DFT results

At the PBEsol level, cubic Na4H3Cl (Pm-3m, cubic) shows an E_f of -0.55 eV/atom.
At the r²SCAN level, tetragonal BeZnS2 (beryllium zinc sulfide) (P-4m2, tetragonal) (-3.6% [100] uniaxial strain) shows an electron effective mass of 0.40 m_0.